Computed values

crystal	symmetry	case	method	result
SrCa3Se4	Cmmm	-	DFT-HSE06	calculated band gap Eg 2.97 eV
Cs3AsO	Cm	-	DFT-r2SCAN	cell volume per atom 36.0 A^3/atom
Nb3Cu	P4/nmm	(104) surface	DFT-r2SCAN	surface energy σ 2.22 J m⁻²
Ca9Ge2S8	Cm	-	DFT-HSE06	calculated band gap Eg 0.99 eV
ordered In1.5Ga0.5O3	Pnma	-	DFT-r2SCAN	cell volume per atom 12.4 A^3/atom
Fe5Ir4Al	Cmmm	-	DFT-r2SCAN	elastic shear modulus 111 GPa; E-modulus 286 GPa
ThNp3O8	Pm-3m	-	DFT-HSE06	calculated band gap Eg 3.04 eV
Sc2Ti3B2C4	P63/mmc	-	DFT-r2SCAN	formation energy per atom -0.78 eV atom⁻¹